Computed values

Crystal  Symmetry  Method  Result
FrY5S8  C2/m  r²SCAN+rVV10 shifted to the HSE06 gap  onset of direct absorption at 1 per μm 3.37 eV; calculated onset above band gap 0.28 eV; onset of direct absorption at 10 per μm 3.86 eV; direct absorption at 589 nm 0.00 per μm; efficiency of an ideal solar cell 0.5 μm thick by direct absorption 1.6 %
C28H26N4O6  P-1  r²SCAN+rVV10  nearest neighbours (H–N) 1.02 Å; nearest neighbours (C–H) 1.07 Å; nearest neighbours (C–C) 1.21 Å; nearest neighbours (C–O) 1.24 Å
Cs2CuNiCl6 (cesium copper nickel chloride)  I4/mmm  r²SCAN+U+rVV10  nearest neighbours (Ni–Cl) 2.28 Å; nearest neighbours (Cu–Cl) 2.31 Å; nearest neighbours (Cs–Cl) 3.45 Å
GdAgS2 (gadolinium silver sulfide)  P4_12_12  r²SCAN  shear modulus 23.4 GPa; Young's modulus 61.2 GPa; Poisson ratio 0.31; density 5.86 g/cm³; hydrostatic bulk modulus 46.2 GPa; universal anisotropy index 1.4
Ba2Sb2Se5  P2_1  r²SCAN+rVV10  electron mass (at 2° from a) 0.21 m_e; electron mass (along b) 1.6 m_e; electron mass (at 2° from the normal to the ab plane) 2.6 m_e
La2FePdGe4  Amm2  r²SCAN  magnetic moment 0.00 μB per atom
Mg2Pd2Sn  Immm  r²SCAN  states at the Fermi level 0.37 per eV per atom
Ca2AlF7 (calcium aluminum fluoride)  Pnma  r²SCAN  mean Bader charge (Ca) 1.71 e; mean Bader charge (Al) 2.64 e; mean Bader charge (F) -0.87 e
PrBC  P2_12_12_1  r²SCAN  states at the Fermi level 0.25 per eV per atom
barium gallate  Cc  r²SCAN shifted to the HSE06 gap  refractive index at long wavelengths 1.74; electronic permittivity 3.03; refractive index at 589 nm 1.77; birefringence at long wavelengths 0.036; birefringence at 589 nm 0.038; Abbe number 41
Nb2Co2InSb (niobium cobalt indium antimonide)  I-42d  r²SCAN  electrons per atom (filled shells, In 5p) 2.4; band centre from the valence band top (filled shells, In 5p) -2.19 eV; electrons per atom (filled shells, Sb 5s) 1.4; band centre from the valence band top (filled shells, Sb 5s) -10.42 eV; electrons per atom (filled shells, Sb 5p) 3.5; band centre from the valence band top (filled shells, Sb 5p) -3.89 eV
Cu2NiAl  P4/mmm  r²SCAN  states at the Fermi level per eV per atom of its element (Cu 3d) 0.16; states at the Fermi level per eV per atom of its element (Ni 3d) 0.80; states at the Fermi level per eV per atom of its element (Al 3p) 0.54